Simulation summary

Within DFT-PBEsol, NbCo₄Ag intermetallic in #216 (remark: without LO-TO splitting) is found to have an ω_max(Γ) of 385 1/cm.
Within DD-RSH-CAM, β-cristobalite SiO₂ in #122 (+4.5% biaxial strain in the (100) plane, other dimensions held) is found to have a calculated band gap of 10.68 eV. Experimentally, unstrained SiO2 (amorphous, fused silica) has a band gap of 9.0 eV (298 K).
Within DFT-PBEsol, LaYSe4 in C2/m (remark: doubtful) is found to have an orientationally averaged effective hole mass (harmonic average) of 0.851 m_e.
CuAgCdGeS₂Te₂ in #5 was studied in HISS, where its calculated direct band gap equals 1.152 eV and its orientationally averaged effective hole mass (harmonic average) equals 0.467 m_e.
Ti₃S₂Se₃Te in #156 was studied in r2SCAN+rVV10, where its lowest Γ-point phonon frequency excluding acoustic modes (imaginary reported as negative) equals 23.76 1/cm.
SrZn₃Ga intermetallic in #107 was studied in MACE-MPA-0 (machine-learned potential), where its volume equals 21.0 Å^3/atom.
Within DFT-PBEsol, BaLaCuS₂Se in #63 is found to have an average ε∞ of 6.856 and a mean long-wavelength refractive index of 2.618.
Within r2SCAN+SOC, V₅Mo intermetallic in #123 is found to have a volume of 13.6 Å^3/atom.
CdZnSi₂As₄ in #82 (-1% biaxial strain in the (100) plane) was studied in DFT-r2SCAN, where its calculated band gap equals 1.34 eV.
BaSrCd2O2S2 in P3m1 was studied in r2SCAN+D3(BJ), where its orientationally averaged effective hole mass (harmonic average) equals 0.686 m_e.
Within DFT-r2SCAN, RbLiBr2 in Immm (at 3 GPa) is found to have a length of lattice vector a of 4.109 Å, a b-axis lattice constant of 7.135 Å, a unit-cell parameter c of 15.11 Å, a density of 3.782 g cm⁻³, a mean nearest-neighbor separation of 2.650 Å and a minimum distance from Br to its nearest neighbors of 2.417 Å.
Sc₂SSe₂ in #71 (+3% biaxial strain in the (001) plane, other dimensions held) was studied in PET-OMat-S+D3(BJ) (machine-learned potential), where its strain-induced change in total energy equals 20.70 meV per atom and its ⟨σ∥⟩ (tension positive) equals 4.600 GPa.
GaAuO₃ (gallium gold oxide) in #65 was studied in SCAN+rVV10, where its enthalpy of formation equals -1.20 eV atom⁻¹.
Ti₂GaP (titanium gallium phosphide) in #63 was studied in DFT-r2SCAN (remark: without LO-TO splitting), where its ω_max(Γ) equals 432 1/cm.
Within PET-MAD-S 1.6 (machine-learned potential), TiNb₂Si₂ (titanium niobium silicide) in #127 is found to have a shear modulus (VRH average) of 111.6 GPa, an E_Hill of 271.5 GPa, a second-order elastic constant C11 of 305.9 GPa, a second-order elastic constant C12 of 86.45 GPa, a second-order elastic constant C13 of 90.20 GPa and a second-order elastic constant C33 of 288.6 GPa.
Within DFT-PBEsol, In₅PSb₄ in #160 is found to have a Debye temperature from elastic constants of 204.0 K.